First-principles data

PBEsol on rescaled r2SCAN geometries run on cubic Mo [Im-3m], bound vacancy–iodine pair (remark: not checked against measurements; the small cell strains the interstitial, raising its energy) finished: log10 of the vacancies per host atom needed to trap half of the I (100 °C) = -141.4, log10 of the vacancies per host atom needed to trap half of the I (400 °C) = -78.1, log10 of the vacancies per host atom needed to trap half of the I (800 °C) = -48.8
PBEsol on rescaled r2SCAN geometries run on TaC [Fm-3m], I trapped at a vacancy of C (remark: not checked against measurements; the small cell strains the interstitial, raising its energy; the small cell strains the trapped impurity, raising its energy) finished: log10 of the vacancies per host atom needed to trap half of the I (100 °C) = -71.5, log10 of the vacancies per host atom needed to trap half of the I (400 °C) = -39.3, log10 of the vacancies per host atom needed to trap half of the I (800 °C) = -24.3